DFT results

According to HSE06, FrKGaAgCl6 (F-43m) (on the lattice of FrKScAgCl6) has a mean nearest-neighbour distance of 2.713 Å and an average nearest-neighbor distance at the 6-coordinate Ga site of 2.407 Å.

According to r²SCAN, natrochalcite-type RbH$_3$Cu$_2$S$_2$O$_{10}$ (at the lattice parameters of KH$_3$Cu$_2$S$_2$O$_{10}$) has a mean nearest-neighbour distance of 1.469 Å and an average nearest-neighbor distance at the 8-coordinate Rb site of 2.771 Å.